compound & symmetry & case & theory & remark & work function [eV] \\
\hline
Ga₂Ta₃(100) slab & P4/mbm, tetragonal & 6.8 Å film & RPBE & - & 4.17 \\
PtGe₂(010) slab & Pnnm, orthorhombic & 12.4 Å film & revPBE & - & 4.34 \\
rutile-type CrO₂(100) slab & - & 6.6 Å film & PBE & - & 5.89 \\
PtCuAl₄(100) slab & I422, tetragonal & 12.3 Å film & PBE & - & 4.27 \\
Sb2SeTe2 & - & Br substituting for Se in a sheet, under +0.75% of biaxial strain in its plane, 25% Br & revPBE & doubtful & 4.37 \\
AgIn & - & (100) film, about 7 Å thick (on the ordered crystal's own axes), with Sn for the outermost In & PW91 & - & 4.24 \\
ScBC & - & thin (112̄0)-oriented layer, about 7 Å thick, with Hf for the outermost Sc & HSE06 & doubtful: this k-mesh is coarse for a metal & 3.99 \\
TiNbSi₄(110) slab & F222, orthorhombic & 8.4 Å film & r2SCAN+rVV10 & - & 4.30 \\